Calculated properties

ωB97M-V//ωB97X-D3(BJ) run on gaseous V(NEtMe), name: (ethylmethylamido)vanadium (remark: not checked against measurements) finished: first vertical ionization energy = 6.04 eV, adiabatic IE with rearrangement upon ionization = 5.76 eV, E(neutral) − E(anion) with both at the neutral equilibrium geometry = 0.54 eV, adiabatic electron affinity = 0.66 eV, anion VDE = 0.68 eV